First-principles data

compound  space group  case  method  remark  result  measured
monoclinic Zn₆Mg₂Cs₂As₃P₃  No. 5  C2 ordering, 73% unlike pairs  HSE06  -  theoretical minimum direct energy gap 1.175 eV  -
tetragonal NiCoP  No. 129  under biaxial strain of +3% in the (100) plane  PBEsol+DMFT  -  long-time d-shell moment in the paramagnet (maximum over sites) 0.091 μ_B; largest instantaneous d-shell moment m_inst 1.394 μ_B; mass enhancement m*/m 1.322  -
monoclinic CoZr₄Se₈  No. 12  -  HSE06  doubtful: it includes the strain energy of another functional's geometry  formation enthalpy -1.45 eV atom⁻¹  -
monoclinic Mg₂Ti₅  No. 12  +0.75% strain applied along the [010] axis  PBEsol  -  N(E) within ~0.2 eV of E_F 1.288 states/eV per atom; strain energy E_s 0.073 meV atom⁻¹; uniaxial normal stress (compression negative) 0.441 GPa  -
TiIrSi  Pnma  -  r²SCAN  -  lattice parameter a 6.263 angstrom; cell length b 3.855 angstrom; lattice parameter c 7.208 angstrom; density 10.23 g/cm3; ⟨d_NN⟩ 2.483 angstrom; minimum first-shell distance around Ti 2.689 angstrom  -
triclinic Ca₁₀N₄SeS₃  No. 1  -  r²SCAN  -  VRH shear modulus G 33.58 GPa; isotropic Young's modulus in the Voigt–Reuss–Hill (VRH) scheme 85.64 GPa; Poisson's ratio ν_H in the Hill approximation 0.275; isotropic aggregate V_P 6.236 km s⁻¹; shear sound speed (polycrystalline) 3.473 km s⁻¹  -
tetragonal AlGaNi₂Mn₂Ti₂  No. 115  -  PBEsol  -  mean atomic volume 12.2 Å³ per atom  -
orthorhombic SnCs₂BrCl₃I₂  No. 38  -  LDA  -  theoretical E_gap 1.01 eV  -
Ca4ZnTe4S  Immm  -  evGW0@r2SCAN  -  theoretical E_gap 1.99 eV  -
SnSbSe  Pnna  -  rev-vdW-DF2  doubtful  harmonic average of the effective mass of holes over crystal directions 0.368 mₑ  -
NiInSn  F-43m  -  PET-OMat-S (machine-learned potential)  -  B_0 78 GPa  -
orthorhombic Sc₃AsSeS  No. 44  -  HSE06  -  theoretical E_gap 0.00 eV  -
trigonal In₄NPAs₂  No. 156  -  GFN1-xTB (tight binding)  without LO-TO splitting  highest optical phonon frequency at Γ 441 cm^-1  -
cubic NiGe (nickel monogermanide)  No. 216  -  LDA  -  theoretical E_gap 0.00 eV  -
Hg2AgSb  Amm2  -  HSE06  -  theoretical E_gap 0.00 eV  -
monoclinic Ga₄N₂PSb  No. 8  -  r2SCAN+rVV10  -  formation enthalpy 0.10 eV atom⁻¹  -
Sr3CaHg4O8  Pm  -  r²SCAN  -  density 8.232 g/cm3; ⟨d_NN⟩ 2.283 angstrom; lattice parameter a 6.206 angstrom; cell length b 3.398 angstrom; lattice parameter c 11.80 angstrom; conventional unit cell angle β 90.14 degrees  -
tetragonal GaBN₂  No. 115  +2% strain applied along the [110] axis  SCAN  doubtful: the result may have an error that comes from the set-up or the analysis  harmonic average of the effective mass of holes over crystal directions 0.539 mₑ  -
WHfS2Te2  P-3m1  -1% biaxial strain in the (0001) plane  HSE06+D3(BJ)  -  theoretical E_gap 0.00 eV  -
hexagonal Y₅Si₃  No. 193  -  r²SCAN  -  density 4.435 g/cm3; ⟨d_NN⟩ 2.945 angstrom; lattice parameter a 8.452 angstrom; lattice parameter c 6.400 angstrom; average of the 11 shortest interatomic distances from the Si site 3.211 angstrom  density 4.5 g/cm³ (D8_8), a = 8.42 Å
tetragonal MnCd₄Se₄Te  No. 82  -  HSE06  -  lattice parameter a 9.771 angstrom; lattice parameter c 6.180 angstrom; density 5.336 g/cm3; ⟨d_NN⟩ 2.635 angstrom  -
Sr4Au4AsPBi2  P3m1  -  r²SCAN  -  mean atomic volume 27.2 Å³ per atom  -
LuAuOS  Cmme  -  r²SCAN  -  mean atomic volume 17.1 Å³ per atom  -
hexagonal Co₃Rh  No. 187  -1% strain applied along the [0001] axis  PBEsol  -  magnetic moment 1.37 μ_B/atom  -